DFT results

compound	symmetry	system	theory	IP [eV]
ZnLiNaSe2(010) surface	C2/m, no. 12	8.1 Å film	HSE12+SOC	5.59
LaPTe	Pnma	(010) surface, 4.0 Å film	HSEsol	5.59
Ge3Si(110) surface	I-42d, no. 122	4.0 Å film, hydrogen-capped	r²SCAN	5.08
AlBN2(100) surface	P-4m2, no. 115	12.6 Å film	GGA-PBEsol	5.63